Sr2FeCrO6 [P1] | r²SCAN+U | effective mass of electrons at an angle of 16° to the crystallographic a axis 1.4 mₑ | effective electron mass at 18° to the b* axis 3.7 mₑ | electron effective mass along a direction 26° from [01−1] 9.9 mₑ